DFT results

ScCoRhSn (space group #47) / DFT-r2SCAN / Voigt-Reuss-Hill Poisson ratio ν_VRH: 0.298 / aggregate compressional wave velocity V_P: 5.270 km s⁻¹ / speed of sound (shear waves, polycrystal): 2.828 km s⁻¹ / Debye temperature from elastic constants: 373.8 K
zinc-blende aluminum antimonide / SOGGA11 / Voigt-Reuss-Hill Poisson ratio ν_VRH: 0.304 / aggregate compressional wave velocity V_P: 4.594 km s⁻¹ / speed of sound (shear waves, polycrystal): 2.437 km s⁻¹ / Debye temperature from elastic constants: 262.6 K; vs expt.: Poisson's ratio = 0.33 (zincblende), longitudinal speed of sound = 4.91 km/s, transverse speed of sound = 2.84 km/s, Debye temperature = 292 K (referred to 0 K)
Nb6CoRh (space group #200) / DFT-HSE06 / Voigt-Reuss-Hill Poisson ratio ν_VRH: 0.306 / aggregate compressional wave velocity V_P: 6.200 km s⁻¹ / speed of sound (shear waves, polycrystal): 3.278 km s⁻¹ / Debye temperature from elastic constants: 429.5 K
rock-salt cadmium(II) oxide / DFT-PBEsol / Voigt-Reuss-Hill Poisson ratio ν_VRH: 0.349 / aggregate compressional wave velocity V_P: 5.088 km s⁻¹ / speed of sound (shear waves, polycrystal): 2.451 km s⁻¹ / Debye temperature from elastic constants: 348.5 K; vs expt.: Debye temperature = 415 K (cubic)
Sr3AlO (space group Pm-3m) / DFT-PBEsol / Voigt-Reuss-Hill Poisson ratio ν_VRH: 0.283 / aggregate compressional wave velocity V_P: 4.346 km s⁻¹ / speed of sound (shear waves, polycrystal): 2.390 km s⁻¹ / Debye temperature from elastic constants: 265.5 K
Be3Mn4Si3O12Se (space group #218) / DFT-HSE06 (remark: not the ground state) / Voigt-Reuss-Hill Poisson ratio ν_VRH: 0.326 / aggregate compressional wave velocity V_P: 7.378 km s⁻¹ / speed of sound (shear waves, polycrystal): 3.749 km s⁻¹ / Debye temperature from elastic constants: 537.0 K
MnGa2O4 (space group Fd-3m) / MACE-MPA-0 (machine-learned potential) (remark: not the ground state) / Voigt-Reuss-Hill Poisson ratio ν_VRH: 0.343 / aggregate compressional wave velocity V_P: 6.604 km s⁻¹ / speed of sound (shear waves, polycrystal): 3.232 km s⁻¹ / Debye temperature from elastic constants: 481.2 K
β-lanthanum / DFT-r2SCAN / Voigt-Reuss-Hill Poisson ratio ν_VRH: 0.282 / aggregate compressional wave velocity V_P: 2.488 km s⁻¹ / speed of sound (shear waves, polycrystal): 1.371 km s⁻¹ / Debye temperature from elastic constants: 136.9 K; vs expt.: Poisson's ratio = 0.28 (fcc, polycrystal, derived from measured elastic moduli), Debye temperature = 132 K (fcc); La (α, P63/mmc): longitudinal speed of sound = 2770 m/s, transverse speed of sound = 1540 m/s
NaSrAs (space group #216) / DFT-PBEsol / Voigt-Reuss-Hill Poisson ratio ν_VRH: 0.264 / aggregate compressional wave velocity V_P: 4.025 km s⁻¹ / speed of sound (shear waves, polycrystal): 2.279 km s⁻¹ / Debye temperature from elastic constants: 241.9 K
ZrFe2Zn20 (space group #227) / DFT-r2SCAN / Voigt-Reuss-Hill Poisson ratio ν_VRH: 0.251 / aggregate compressional wave velocity V_P: 5.158 km s⁻¹ / speed of sound (shear waves, polycrystal): 2.974 km s⁻¹ / Debye temperature from elastic constants: 407.4 K
Sc4Ge3 (space group #220) / DFT-HSE06 / Voigt-Reuss-Hill Poisson ratio ν_VRH: 0.233
A15 W3Si (space group Pm-3n) / DFT-r2SCAN / Voigt-Reuss-Hill Poisson ratio ν_VRH: 0.278 / aggregate compressional wave velocity V_P: 5.578 km s⁻¹ / speed of sound (shear waves, polycrystal): 3.094 km s⁻¹ / Debye temperature from elastic constants: 417.7 K
Pd4NiPt4 (space group I4/mmm) / DFT-PBEsol / Voigt-Reuss-Hill Poisson ratio ν_VRH: 0.362 / aggregate compressional wave velocity V_P: 4.548 km s⁻¹ / speed of sound (shear waves, polycrystal): 2.113 km s⁻¹ / Debye temperature from elastic constants: 291.5 K
Sc6Sn2O (space group #225) / DFT-PBEsol / Voigt-Reuss-Hill Poisson ratio ν_VRH: 0.322 / aggregate compressional wave velocity V_P: 5.190 km s⁻¹ / speed of sound (shear waves, polycrystal): 2.659 km s⁻¹ / Debye temperature from elastic constants: 330.6 K
cubic perovskite cesium calcium hydride / DFT-PBEsol / Voigt-Reuss-Hill Poisson ratio ν_VRH: 0.178 / aggregate compressional wave velocity V_P: 4.112 km s⁻¹ / speed of sound (shear waves, polycrystal): 2.574 km s⁻¹ / Debye temperature from elastic constants: 318.1 K
VAl12 (space group #204) / DFT-PBEsol / Voigt-Reuss-Hill Poisson ratio ν_VRH: 0.321 / aggregate compressional wave velocity V_P: 6.830 km s⁻¹ / speed of sound (shear waves, polycrystal): 3.505 km s⁻¹ / Debye temperature from elastic constants: 460.6 K
Fr2TlRhF6 (space group #225) / DFT-PBEsol / Voigt-Reuss-Hill Poisson ratio ν_VRH: 0.336 / aggregate compressional wave velocity V_P: 2.853 km s⁻¹ / speed of sound (shear waves, polycrystal): 1.420 km s⁻¹ / Debye temperature from elastic constants: 175.6 K
CoNi2 (space group #71) / DFT-PBEsol / Voigt-Reuss-Hill Poisson ratio ν_VRH: 0.280 / aggregate compressional wave velocity V_P: 6.516 km s⁻¹ / speed of sound (shear waves, polycrystal): 3.604 km s⁻¹ / Debye temperature from elastic constants: 548.0 K
Hf3ZrN (space group Pm-3m) / DFT-PBEsol / Voigt-Reuss-Hill Poisson ratio ν_VRH: 0.269 / aggregate compressional wave velocity V_P: 4.727 km s⁻¹ / speed of sound (shear waves, polycrystal): 2.656 km s⁻¹ / Debye temperature from elastic constants: 336.8 K
CoAsTe (space group #198) / DFT-PBEsol / Voigt-Reuss-Hill Poisson ratio ν_VRH: 0.214 / aggregate compressional wave velocity V_P: 5.453 km s⁻¹ / speed of sound (shear waves, polycrystal): 3.288 km s⁻¹ / Debye temperature from elastic constants: 418.6 K
A15 Ta3Si / DFT-r2SCAN / Voigt-Reuss-Hill Poisson ratio ν_VRH: 0.322 / aggregate compressional wave velocity V_P: 4.729 km s⁻¹ / speed of sound (shear waves, polycrystal): 2.425 km s⁻¹ / Debye temperature from elastic constants: 317.3 K
PtSe (space group #225) / BEEF-vdW / Voigt-Reuss-Hill Poisson ratio ν_VRH: 0.379 / aggregate compressional wave velocity V_P: 3.618 km s⁻¹ / speed of sound (shear waves, polycrystal): 1.595 km s⁻¹ / Debye temperature from elastic constants: 201.0 K
NaCl-type zinc(II) selenide / DFT-HSE06 / Voigt-Reuss-Hill Poisson ratio ν_VRH: 0.269 / aggregate compressional wave velocity V_P: 4.652 km s⁻¹ / speed of sound (shear waves, polycrystal): 2.615 km s⁻¹ / Debye temperature from elastic constants: 324.9 K; vs expt.: ZnSe (F-43m): longitudinal speed of sound = 4.37 km/s, transverse speed of sound = 2.46 km/s; ZnSe (sphalerite, F-43m): Poisson's ratio = 0.28 (CVD material), Debye temperature = 278 K (0 K)
Fe13Co2Ir (space group #123) / DFT-PBEsol / Voigt-Reuss-Hill Poisson ratio ν_VRH: 0.290 / aggregate compressional wave velocity V_P: 6.064 km s⁻¹ / speed of sound (shear waves, polycrystal): 3.297 km s⁻¹ / Debye temperature from elastic constants: 488.2 K